Calculated properties

| Formula | Method | E − E_2H [meV per atom] |
|---|---|---|
| 1T-NbSe2 | RPA@r2SCAN | 36.84 |